First-principles data

* Al3Hf [I4/mmm, #139], C_{i}–V_{Hf} center, Strukturbericht D0_22: r2SCAN (remark: not checked against measurements; probably only metastable against splitting into two defects) relative formation energy of C (most stable site = 0) under extreme Al-rich conditions, at which a native defect forms at no energy cost 0.70 eV, relative formation energy of C (most stable site = 0) under extreme Hf-rich conditions, at which a native defect forms at no energy cost 3.12 eV, relative formation energy of C (most stable site = 0) at chemical potentials midway between the two limits 1.91 eV